First-principles data

Compound	Symmetry	Method	Remark	Mixing energy relative to Ca2SnO4 and Ca2SnS4 in the Pbam structure [meV atom⁻¹]
Ca4Sn2S3O5	Pm	GAM	doubtful: it includes the strain energy of another functional's geometry	99.69